Simulation summary

## CsSmGeSe4 [P212121]
r2SCAN+rVV10 results
Cs 5p orbital occupancy per atom: 6.0
band center ε_5p − E_VBM of occupied Cs states: -7.89 eV
Sm 5d orbital occupancy per atom: 1.8
Ge 4s orbital occupancy per atom: 1.2
band center ε_4s − E_VBM of occupied Ge states: -9.36 eV
Ge 4p orbital occupancy per atom: 2.3